{"formula": "Nb₆Sr₇O₂₀N", "sg": "P-1, no. 2", "case": "no spin", "xc": "DFT (r2SCAN)", "density [g/cm³]": 5.53, "cohesive energy [eV/atom]": 6.42, "states at Fermi level [per eV per atom]": 0.164}
{"formula": "BaSm2Te4", "sg": "Pnma", "xc": "r²SCAN+rVV10", "density [g/cm³]": 6.16, "energy above competing phases [meV/atom]": -19}